Simulation summary

Zn diffusion along the coincidence interface of Cu(111) with C-terminated 3C-SiC(-1-1-1), matched at 13:9 surface cells, rotated by 13.9°, SiC strained by -1.4% and -1.4% by RPBE (remark: the same calculation in r2SCAN missed its lab check; an idealized interface) -> relative stability of substitutional Zn (energy above the lowest-energy Zn state there) 0.00 eV, substitutional zinc–copper vacancy pair energy relative to the most stable zinc state there 0.26 eV